Task: estimate the r²SCAN result for La4AgZn3 [P4/mmm].
Answer: magnetic polarization J 0.021 T and electron spin polarisation at εF -2 %

Task: estimate the r²SCAN result for VMn2Pd9 [P4/mmm].
Answer: magnetic polarization J 0.52 T and electron spin polarisation at εF -40 %